Computed values

A 2D sheet of tetragonal CdTeMoO<sub>6</sub> [P-42<sub>1</sub>m] (1L) was studied in TPSS, where its ionisation energy equals 8.1 eV.

Within PBEsol, the (11-20) surface plane of rhombohedral NaTlF<sub>2</sub> [R-3m] (slab thickness = 7.0 Å) is found to have an ionisation energy of 5.4 eV.

Within HSE06@PBE, the (11-20) surface of Ca2NBr [R-3m] (5.5 Å film) is found to have an ionisation energy of 3.5 eV.

Within LDA, the (110) surface of Cs2SiF6 [Fm-3m] (6.3 Å film) is found to have an ionisation energy of 7.9 eV.

A 2D sheet of monoclinic ZnSn<sub>2</sub>O<sub>3</sub> [P2<sub>1</sub>/m] (1L) was studied in PBE+D3, where its ionisation energy equals 5.1 eV.

Within PBE+D3(BJ), the (11-20) surface plane of trigonal Al<sub>2</sub>NP [P3m1] (slab thickness = 7.0 Å) is found to have an ionisation energy of 5.3 eV.

Within PBE, the (10-10) surface plane of rhombohedral ordered Sc<sub>0.5</sub>In<sub>0.5</sub>N [R-3m] (slab thickness = 3.8 Å) is found to have an ionisation energy of 4.4 eV.

Within PBE, the (010) surface plane of monoclinic Al<sub>3</sub>PAs<sub>2</sub> [Cc] (slab thickness = 6.0 Å) is found to have an ionisation energy of 5.4 eV.

The (0001) surface of β-Si3N4 [P63/m] (7.3 Å film) was studied in TPSS, where its ionisation energy equals 5.8 eV.

Within PBEsol, the (11-20) surface of CuGaTe2 [R-3m] (4.0 Å film) is found to have an ionisation energy of 4.9 eV.

Within PBE+D3(BJ), a 2D sheet of rhombohedral SbGaSe<sub>2</sub>Te [R3m] (1L) (remark: doubtful) is found to have an ionisation energy of 4.4 eV.

Within rVV10, the (101) surface of stishovite (SiO2) [P42/mnm] (9.0 Å film) is found to have an ionisation energy of 7.2 eV. Experimentally, SiO2 (amorphous) has an ionisation energy of 9.4 eV.